Computed values

aqueous [Ni(C3H2O4)2(H2O)2]²⁻ ion, octahedral, triplet, ligand bound by 4 carboxyl O; ligand, in any protonation state: malonate / B3LYP-D4/C-PCM with no outer waters / length of the shortest bond between Ni and a carboxyl O of the ligand 2.040 Å / longest Ni–O coordination bond length to a carboxyl donor atom 2.045 Å / r_min(Ni–O_water) 2.160 Å / max. nickel–water bond length r(Ni–O_w) 2.166 Å